DFT results

Formula; Space group; System; Functional; Remark; Defect formation energy [eV]
YAlO2S; P4mm; neutral S vacancy, 40-atom cell, chemical potentials of the pure elements; BLYP; doubtful: it includes the strain energy of another functional's geometry; 4.16
ordered InTe0.125S0.25Se0.625; P3m1; neutral Se vacancy (site 5 of 5), 48-atom cell, chemical potentials of the pure elements; rVV10; -; 2.10
ordered In0.75Ga0.25As; R3m; neutral Ga vacancy (site 1 of 2), 48-atom cell, chemical potentials of the pure elements; SevenNet-l3i5 (machine-learned potential); -; 1.99
NaAcTe2; R-3m; neutral Li in an interstitial position, 28-atom cell, chemical potentials of the pure elements; DFT (PBEsol); doubtful; -0.19
TiAl2; I41/amd; neutral Al vacancy (next to 6 Al and 6 Ti), 24-atom cell, Ti-rich; r2SCAN meta-GGA; -; 1.77
ordered In0.2Ga0.8As0.2Sb0.8; Cm; neutral Ga vacancy (site 1 of 4), 30-atom cell, chemical potentials of the pure elements; SCAN+rVV10; doubtful: it includes the strain energy of another functional's geometry; 2.11
HfCoNiSi3; R3m; neutral Si vacancy (next to 3 Co and 1 Ni), 24-atom cell, from the pure elements; MS0; doubtful: it includes the strain energy of another functional's geometry; 1.71
Cu2ZnSiSe3Te; Cm; neutral Se vacancy (site 1 of 2), 32-atom cell, chemical potentials of the pure elements; SevenNet-l3i5 (machine-learned potential); -; 2.57
RbPt2Se3; R-3m; neutral Rb vacancy, 24-atom cell, chemical potentials of the pure elements; AM05; doubtful: it includes the strain energy of another functional's geometry; 3.10
PtPd4Cu4; I4/mmm; neutral Pt-on-Cu antisite, 27-atom cell, chemical potentials of the pure elements; PET-OMat-S (machine-learned potential); -; 0.10
SrMg2AuGa; I4mm; neutral Au-on-Ga antisite, 25-atom cell, chemical potentials of the pure elements; DFT (PBEsol); -; -0.71
Ag2SnAsSe4; P1; neutral Se vacancy (next to 3 Ag, 1 As and 2 Sn), 32-atom cell, chemical potentials of the pure elements; optB88-vdW; doubtful: it includes the strain energy of another functional's geometry; 0.84